Task: estimate the DFT-HSE06 result for tetragonal PbS2 [I4/mcm, tetragonal] (+1.2% axial strain in the [100] direction).
Answer: computed smallest direct gap 1.393 eV, energy relative to the unstrained cell 0.398 meV/atom and uniaxial stress, positive in tension 0.448 GPa

Task: estimate the HSE12 result for rhombohedral InGaS2 [R3m, rhombohedral] (+1% axial strain in the [0001] direction).
Answer: computed smallest direct gap 2.386 eV

Q: What does rVV10 give for monoclinic CaGaH5 [P21, monoclinic]?
A: The computed smallest direct gap is 2.956 eV.

Task: estimate the DFT-HSE06 result for orthorhombic ScAl3N4 [Amm2, orthorhombic] (biaxial ε_∥ = -1%, (010) plane).
Answer: computed smallest direct gap 4.406 eV